a-Si3N4 surface bearing 4.3 NH2 groups and 4.3 NH groups per nm², reaction N-H* + HfCp(NMe2)3 → N-Hf(C5H5)(NMe2)2* + HNMe2 (HfCp(NMe2)3 = (cyclopentadienyl)tris(dimethylamido)hafnium), 1.16 nm² supercell
functional: HSE06-D3(BJ)//r2SCAN+rVV10
remark: r2SCAN+rVV10 missed its lab check on barriers; a lower, reacted state exists; its edge-sharing tetrahedra may be unusually reactive; one patch of a glass that a learned potential made; the slab has a lower form
barrier height measured from the adsorbed state: 0.62 eV

Cu (111), bare, reaction C4H11O3Si* → C4H9* + H2O3Si* at a full inhibitor layer of butyltrihydroxysilane (bound by Si(nBu)(OH)3 → SiC4H11O3* + ½ H2; 5.4 per nm²), 1.48 nm² supercell
functional: rev-vdW-DF2//r2SCAN+rVV10
remark: r2SCAN+rVV10 missed its lab check on layers' densities and losses; the reference surface relaxed to a lower form
activation energy (E_act): 2.89 eV

W (110), bare, reaction Y(MeCp)3 → C18H20Y* + H* (by C-H scission; Y(MeCp)3 = tris(methylcyclopentadienyl)yttrium), 1.13 nm² supercell
functional: RPBE//r2SCAN+rVV10
remark: r2SCAN+rVV10 missed its lab check on barriers; crowded by its periodic images; the adsorbed molecule has a nearly broken bond
barrier height measured from the adsorbed state: 0.17 eV

amorphous MoO3 with 4.1 OH per nm² (a model of molybdenum's native oxide), reaction C4H12NSi* + H2 → C4H13NSi + H* at a full inhibitor layer of bis(dimethylamino)dimethylsilane (bound by SiMe2(NMe2)2 + H* → SiC4H12N* + C2H7N; 2.0 per nm²), 1.46 nm² cell
functional: optB88-vdW//r2SCAN+rVV10
remark: r2SCAN+rVV10 missed its lab check on layers' densities and losses; from a constrained structure, not a true saddle; one patch of a glass that a learned potential made
barrier height measured from the adsorbed state: 1.75 eV
E_TS relative to the separated reactants: 1.57 eV

H-terminated Si(100)-(2×1), one H per surface dimer atom, reaction Si-H* + Hf(OiPr)4 → Si-OiPr* + HfH(OiPr)3 (Hf(OiPr)4 = tetraisopropoxohafnium), 2.36 nm² supercell
functional: optB88-vdW//r2SCAN+rVV10
remark: r2SCAN+rVV10 missed its lab check on barriers
barrier height measured from the adsorbed state: 0.92 eV
E_TS relative to the separated reactants: -0.11 eV

bare TiN(100) slab, reaction C6H18NSi2* → CH3* + C5H15NSi2* at a full inhibitor layer of hexamethyldisilazane (bound by SiMe3(NHSiMe3) → Si2C6H18N* + ½ H2; 1.7 per nm²), 1.78 nm² supercell
functional: r2SCAN+rVV10
remark: this method missed its lab check on layers' densities and losses; an unconfirmed saddle; the saddle may be that of another motion
activation energy (E_act): 1.55 eV

aminated monoclinic HfO2(001), with 3.8 bridging NH2 and 3.8 bridging OH per nm², reaction MoCl5 → MoCl4* + Cl*, 1.06 nm² cell
functional: r2SCAN+rVV10
remark: this method missed its lab check on barriers; a higher saddle may lie on the way; an unconfirmed saddle; the adsorbed molecule has a nearly broken bond; the saddle may be that of another motion; the slab has a lower form
barrier height measured from the adsorbed state: 0.06 eV

clean, unfunctionalized surface of amorphous Al2O3, reaction Ru(dmbd)(CO)3 → Ru(dmbd)(CO)2* + CO (Ru(dmbd)(CO)3 = tricarbonyl(2,3-dimethylbutadiene)ruthenium), 1.11 nm² supercell
functional: rev-vdW-DF2//r2SCAN+rVV10
remark: r2SCAN+rVV10 missed its lab check on barriers; one patch of a glass that a learned potential made
barrier height measured from the adsorbed state: 1.11 eV
E_TS relative to the separated reactants: 0.06 eV

Ru (0001), bare, reaction C5H9O2* + H2 → tBuCOOH + H* at a full inhibitor layer of pivalic acid (bound by tBuCOOH → C5H9O2* + ½ H2; 3.8 per nm²), 1.57 nm² supercell
functional: rev-vdW-DF2//r2SCAN+rVV10
remark: r2SCAN+rVV10 missed its lab check on layers' densities and losses; a bond of the adsorbed molecule is much longer than in the gas
barrier height measured from the adsorbed state: 0.66 eV

disordered RuO2 layer on Ru(0001), with 3.8 OH per nm² (a model of ruthenium's native oxide), reaction Ru(chd)(CO)3 → C9H7O3Ru* + H* (by C-H scission; Ru(chd)(CO)3 = tricarbonyl(1,3-cyclohexadiene)ruthenium), 1.57 nm² supercell
functional: rev-vdW-DF2//r2SCAN+rVV10
remark: r2SCAN+rVV10 missed its lab check on barriers; a lower, reacted state exists; its electronic state is in doubt; one patch of a glass that a learned potential made
barrier height measured from the adsorbed state: 1.06 eV

amorphous WO3, OH coverage 4.1 nm⁻² (native WOx model), reaction Si(nPr)(OMe)3 → Si(nPr)(OMe)2* + OMe* (Si(nPr)(OMe)3 = trimethoxy(propyl)silane), 1.46 nm² supercell
functional: optB88-vdW//r2SCAN+rVV10
remark: r2SCAN+rVV10 missed its lab check on barriers; a higher saddle may lie on the way; an unconfirmed saddle; one patch of a glass that a learned potential made
barrier height measured from the adsorbed state: 1.05 eV
E_TS relative to the separated reactants: -0.36 eV

Si0.5Ge0.5(100)-(2×1) with the dangling bond of each dimer atom saturated by one H, reaction Ge-H* + Ru(tmm)(CO)3 → Ge-Ru(CO)3(tmm·H)* (Ru(tmm)(CO)3 = tricarbonyl(trimethylenemethane)ruthenium), 1.22 nm² supercell
functional: HSE06-D3(BJ)//r2SCAN+rVV10
remark: r2SCAN+rVV10 missed its lab check on barriers; a higher saddle may lie on the way; an unconfirmed saddle; one random arrangement of the alloy
barrier height measured from the adsorbed state: 1.60 eV
E_TS relative to the separated reactants: 1.06 eV

hydroxylated monoclinic ZrO2(-111), with 4.5 bridging OH per nm², carrying the product of O-H* + Mo(MeCp)(CO)2(NO) → O-Mo(CO)2(NO)* + MeCpH, reaction Mo(CO)2(NO)* + H2 → Mo(CO)(NO)(H2)* + CO (with further changes of bonds, with the co-reactant's H-H bond parted), 1.33 nm² cell
functional: r2SCAN+rVV10
remark: not checked against measurements; the reference surface relaxed to a lower form
barrier height measured from the adsorbed state: 0.97 eV
E_TS relative to the separated reactants: 0.90 eV
E(adsorbed products) − E(separated reactants): 0.84 eV

Cu2O(100) with 5.6 bridging OH per nm² (a model of copper's native oxide), carrying the product of CoCp(CO)2 → C7H4CoO2* + H* (by C-H scission), reaction Co(CO)2(C5H4)* + H2 → Co(CO)(C5H4)(H2)* + CO (with the co-reactant's H-H bond parted), 1.43 nm² supercell
functional: rev-vdW-DF2//r2SCAN+rVV10
remark: not checked against measurements; a higher saddle may lie on the way; a spin crossing wasn't calculated; an approximate top, which may be no true saddle; its electronic state is in doubt; the precursor's own reaction is doubtful
barrier height measured from the adsorbed state: 2.22 eV
E_TS relative to the separated reactants: 2.13 eV

clean NiSi(010) facet (space group No. 62 in the Pnma setting, shortest lattice vector b), reaction Mo(CO)6 → MoC5O5* + CO*, 1.13 nm² supercell
functional: optB88-vdW//r2SCAN+rVV10
remark: r2SCAN+rVV10 missed its lab check on barriers; the slab has a lower form
barrier height measured from the adsorbed state: 0.82 eV
E_TS relative to the separated reactants: -0.21 eV

(0001) surface of wurtzite CoO bearing 5.7 bridging OH groups per square nanometre, representing cobalt native oxide, reaction O-H* + HfCp2Me2 → O-Hf(C5H5)2Me* + CH4 (HfCp2Me2 = bis(cyclopentadienyl)dimethylhafnium), 1.40 nm² supercell
functional: optB88-vdW//r2SCAN+rVV10
remark: r2SCAN+rVV10 missed its lab check on barriers; an approximate top, which may be no true saddle; the saddle covers only part of the step; this method nearly closes the oxide's gap
barrier height measured from the adsorbed state: 0.39 eV
E_TS relative to the separated reactants: -0.48 eV